orthorhombic ErTmAg2Te4 in Cmm2 by r²SCAN+rVV10 => shortest Ag–Te distance 2.86 Å, shortest Tm–Te distance 2.99 Å, shortest Er–Te distance 3.00 Å
hexagonal Na3Sr3SbP2 in P-62m by r²SCAN+rVV10 => in-plane (ab) electron effective mass 0.62 m_0, electron m* (∥ c) 0.15 m_0
cubic AgMgCr4Se8 in F-43m by r2SCAN meta-GGA => average Bader volume of Ag 22.7 Å^3, average Bader volume of Mg 6.9 Å^3, average Bader volume of Cr 10.9 Å^3, average Bader volume of Se 29.2 Å^3
tetragonal Ni4PtAl5 in P4/mmm by r2SCAN meta-GGA => K_0 182 GPa
orthorhombic URhSi in Pnma by r2SCAN meta-GGA => (ρλ)_max (worst transport axis) 34.9 ×10⁻¹⁶ Ω m²
rhombohedral NiPt3Al4 in R3 by r2SCAN meta-GGA => Ni 3d PDOS at E_F (states/eV/Ni atom) 0.28, Pt 5d PDOS at E_F (states/eV/Pt atom) 0.11, Al 3p PDOS at E_F (states/eV/Al atom) 0.13
cubic PdGaSb in F-43m by r2SCAN meta-GGA => L* 81, a* -3, CIELAB yellow-blue coordinate b* -5, C* 6
orthorhombic BiGa2SbO8 in Cmmm by r2SCAN meta-GGA => dE_g/dP 42.8 meV/GPa, computed change in band gap per unit volumetric strain -8.17 eV, computed hydrostatic deformation potential of the lowest direct gap (dE/d ln V) -8.17 eV, bulk modulus 191 GPa
hexagonal AuHf4N3 in P63/mmc by r2SCAN meta-GGA => ħω_p 4.02 eV, Fermi-surface rms average of v_F 5.40 ×10⁵ m/s, ρ_0λ product 17.8 ×10⁻¹⁶ Ω m², smallest intraband plasma frequency 2.74 eV, maximum Drude plasma frequency 4.52 eV, resistivity × MFP along the best axis 14.2 ×10⁻¹⁶ Ω m²
cubic LaMn3Cr4O12 in Im-3 by r²SCAN+U shifted to the HSE06 gap => RI (long-wavelength limit) 2.30, ε_inf 5.27, n at 589 nm 2.39, reciprocal dispersive power 17, direct absorption onset at α = 1 μm⁻¹ 3.31 eV, computed offset of the absorption onset above the band gap 0.00 eV
rhombohedral BaCu4As2 in R-3m by r2SCAN meta-GGA => average Bader volume of Ba 26.8 Å^3, average Bader volume of Cu 13.1 Å^3, average Bader volume of As 23.0 Å^3
orthorhombic Sc3CSb in Cmcm by r2SCAN meta-GGA => Sb 5p orbital occupancy per atom 3.9, DOS-weighted average of E − E_F over occupied Sb 5p states -3.29 eV